DFT results

With r2SCAN meta-GGA, we obtain for the 18 In atoms in amorphous In-Zn oxide (In:Zn = 1:3) (defect-free, quenched sample 7) (remark: not checked against measurements; a learned potential made the glass) a mean initial-state In 1s binding-energy shift (of the 10 bonded to 5 O, relative to the mean of all) of -0.04 eV and a mean initial-state In 1s binding-energy shift (of the 7 bonded to 6 O, relative to the mean of all) of 0.03 eV.